Simulation summary

crystal & case & theory & remark & valence band maximum relative to that of the wurtzite film, aligned at the anions [eV] & ΔE$_c$ (conduction-band edge minus that of the wurtzite film, anion-referenced) [eV] \\
\hline
GaN:In (8.33 cat%), layered hexagonal structure with the layers fixed flat & in-plane cell vectors of the wurtzite phase's (0001) plane scaled by -3% biaxial strain, one special quasi-random Ga$_{44}$In$_4$N$_{48}$ cell & HSE06 on r2SCAN+rVV10 geometries & not checked against measurements & -0.06 & -0.67 \\
layered hexagonal (held flat) AlN with Mg on 16.7% of the cation sites and Zr on 16.7% of the cation sites & clamped to the wurtzite phase's (0001) plane at +1% biaxial strain, one quasi-random Al32Mg8Zr8N48 cell & HSE06 on r2SCAN+rVV10 geometries & not checked against measurements & 0.76 & -0.63 \\